First-principles data

Within r2SCAN, the (314̄2) rhombohedral Cl₁₂CoSc₇ surface [R3̄, No. 148] (top layer Sc, then CoSc₅Cl₁₂) is found to have an outer atoms move out from slab middle (Sc) of -0.36 Å. Within r2SCAN, the (100) orthorhombic La₃Pd₄Zn₄ surface [Immm, No. 71] (top layer La₃Pd₄Zn₄, then La₃Pd₄Zn₄) is found to have an outer atoms move out from slab middle (Pd) of -0.11 Å and an outer atoms move out from slab middle (Zn) of -0.02 Å. Within r²SCAN+rVV10, the (101) orthorhombic Sb₂Se₃ surface [Pnma, No. 62] (top layer Se, then Se) is found to have an outer atoms move out from slab middle (Se) of -0.07 Å. Within r2SCAN, the (103) tetragonal BaP₂Ru₂ surface [I4/mmm, No. 139] (top layer Ru, then BaP₂) is found to have an outer atoms move out from slab middle (Ru) of -0.14 Å. Within r2SCAN, the (010) surface of AgS2O6F2 [P21/c] (ending in half a plane of F over O, half a plane of O, S, S, O, O, 2 O (out of 3 O), half a plane of F and 2 Ag) is found to have an outer atoms move out from slab middle (F) of -0.14 Å. Within r²SCAN+rVV10, the (101) orthorhombic Br₅Cs₂Tl surface [Pnma, No. 62] (top layer CsTlBr, then Br) is found to have an outer atoms move out from slab middle (Cs) of -0.15 Å, an outer atoms move out from slab middle (Br) of -0.04 Å and an outer atoms move out from slab middle (Tl) of -1.71 Å. Within r2SCAN, the (001) tetragonal Al₄Ga₂LaPt surface [P4/mmm, No. 123] (top layer a half-occupied layer of La, then Ga) is found to have an outer atoms move out from slab middle (La) of -0.35 Å. The (0001) surface of SnTa3S6 [P63/mcm] (ending in half a plane of Sn over 3 S) was studied in r2SCAN, where its outer atoms move out from slab middle (Sn) equals -0.44 Å. Within r2SCAN, the (101̄0) trigonal BiO₆ScTe surface [P3̄1c, No. 163] (top layer Sc (out of ScTe), then 2 O, 2 O, Te (out of ScTe) and 2 O) is found to have an outer atoms move out from slab middle (Sc) of -0.27 Å. Within r2SCAN, the (101̄0) hexagonal CuNd₃S₇Sn surface [P6₃, No. 173] (top layer a half-occupied layer of Cu, then S) is found to have an outer atoms move out from slab middle (Cu) of -0.85 Å. Within r2SCAN, the (100) monoclinic Ca₂O₁₂Si₄Zr surface [P2₁/m, No. 11] (top layer Ca, then 4 O, 4 Si, 2 O, O, O, 4 O and Ca₂Zr₂) is found to have an outer atoms move out from slab middle (Ca) of 0.09 Å. Within r²SCAN+rVV10, the (110) TlSe-type STl surface (top layer a half-occupied layer of Tl, then S) is found to have an outer atoms move out from slab middle (Tl) of -0.34 Å. Within r2SCAN, the (010) orthorhombic CrO₄Rb₂ surface [Pnma, No. 62] (top layer O, then Rb₂CrO₂) is found to have an outer atoms move out from slab middle (O) of -0.14 Å. Within r2SCAN, the (101̄0) hexagonal Nb₃RuS₆ surface [P6₃22, No. 182] (top layer a half-occupied layer of Nb₂S₄, then RuNb₂S₄) is found to have an outer atoms move out from slab middle (Nb) of -0.28 Å. the (001) triclinic Bi₄Hg₃Sb₂ surface [P1̄, No. 2] (top layer Sb, then Hg₂Bi₃) was studied in r²SCAN+rVV10, where its outer atoms move out from slab middle (Sb) equals -0.34 Å. the (103) tetragonal As₂BaFe₂ surface [I4/mmm, No. 139] (top layer Fe, then As) was studied in r2SCAN, where its outer atoms move out from slab middle (Fe) equals -0.38 Å. the (100) orthorhombic AlAuLa surface [Pnma, No. 62] (top layer La, then Al) was studied in r2SCAN, where its outer atoms move out from slab middle (La) equals -0.25 Å. the (101̄4) rhombohedral NaS₂Yb surface [R3̄m, No. 166] (top layer S, then NaYb) was studied in r2SCAN, where its outer atoms move out from slab middle (S) equals 0.04 Å. Within r2SCAN, the (21̄0) triclinic Ba₃O₁₃P₄ surface [P1̄, No. 2] (top layer O, then O (out of 3 O), 2 O (out of 3 O) and 3 O) is found to have an outer atoms move out from slab middle (O) of 0.06 Å. the (001) monoclinic Ba₃Ga₃N₅ surface [C2/c, No. 15] (top layer a half-occupied layer of Ba, then N) was studied in r2SCAN, where its outer atoms move out from slab middle (Ba) equals -0.21 Å. The (01-12) surface of CaMg2Ni9 [R-3m] (ending in 3 Ni over Mg) was studied in r2SCAN, where its outer atoms move out from slab middle (Ni) equals -0.09 Å. Within r2SCAN, the (110) tetragonal Ba₉In₄N surface [I4/m, No. 87] (top layer Ba, then In) is found to have an outer atoms move out from slab middle (Ba) of -0.49 Å. Within r2SCAN, the (100) cubic HfSb surface [P2₁3, No. 198] (top layer HfSb, then HfSb) is found to have an outer atoms move out from slab middle (Sb) of 0.33 Å and an outer atoms move out from slab middle (Hf) of -0.24 Å. Within r²SCAN+U+rVV10, the (011) surface of C14H28CoN2O12 [P-1] (ending in HO2 over H) is found to have an outer atoms move out from slab middle (O) of 0.00 Å and an outer atoms move out from slab middle (H) of -0.05 Å.